{"compound": "clean (001) surface of silicon with 2×1 periodicity", "system": "reaction SnH4(g) → SnH3* + H* (dissociative adsorption) at neighbouring atoms of two dimers in one row (bare Ge and bare Ge), 2.36 nm² cell", "method": "transition-state theory on r2SCAN+rVV10", "remark": "this method missed its lab check on barriers; a barrierless path may exist; a state with two lone dangling bonds may have a lower, spin-polarized form", "log10 of the rate in s⁻¹ per unoccupied site for gas-phase reactant at 1 Torr crossing the barrier at 600 °C": 4.2, "log10 of the rate in s⁻¹ per unoccupied site for gas-phase reactant at 1 Torr crossing the barrier at 800 °C": 3.9, "log10 of the rate in s⁻¹ per unoccupied site for gas-phase reactant at 1 Torr crossing the barrier at 1000 °C": 3.8, "log10 k (s⁻¹) for barrier crossing from the adsorbed state, 400 °C": 10.6, "log10 k (s⁻¹) for barrier crossing from the adsorbed state, 600 °C": 10.9, "log10 k (s⁻¹) for barrier crossing from the adsorbed state, 800 °C": 11.1}
{"compound": "β-Si3N4(0001) with 6.0 OH and 6.0 NH per nm²", "system": "recoil ejection of Si(OH) from the surface, kick along the outward normal to the group Si(OH) as a whole, which has 3 Si-N bonds to the surface and whose Si lies 1.31 Å below the highest atom, 1.50 nm² cell at 0 K", "method": "DFT (r2SCAN)", "remark": "not checked against measurements", "energy to remove a neutral Si(OH) fragment to infinity without any relaxation [eV]": 13.15}
{"compound": "aluminum arsenide", "system": "interstitial Si atom (Si_i), charge +2, no free-carrier scattering, 1e20 defects/cm³", "method": "PBEsol (partly with r2SCAN force constants) + T-matrix and Boltzmann transport", "remark": "the same calculation in r2SCAN missed its lab check on dopants that give free carriers; the defect's scattering is probably a little low", "phononic thermal conductivity k_ph at 200 K [W m-1 K-1]": 37.8, "phononic thermal conductivity k_ph at 400 K [W m-1 K-1]": 22.0, "phononic thermal conductivity k_ph at 600 K [W m-1 K-1]": 15.9}
{"compound": "amorphous ZrO2 sandwiched between two Pt(111) electrodes", "system": "Zr atom (bonded to 4 O at 1.93 to 2.14 Å and 2 Pt at 2.78 to 2.93 Å; 2.3 Å into the amorphous ZrO2 from the electrode's outer plane) in a stack", "method": "r2SCAN ΔSCF", "remark": "atoms' shifts narrowly missed their lab check; one small model of the interface; the shift's zero is unsure by a few tenths of an eV", "Zr 3d binding energy shift relative to the average in amorphous ZrO2 at 3 to 5.5 Å from the metal [eV]": -0.70}